DFT results

LDA gives AlInGa6Te4Se4 (P1, #1) (remark: doubtful: it includes the strain energy of another functional's geometry) a mixing enthalpy with respect to Cm InGa3Te2Se2 and Cm AlGa3Te2Se2 of 0.053 meV atom⁻¹.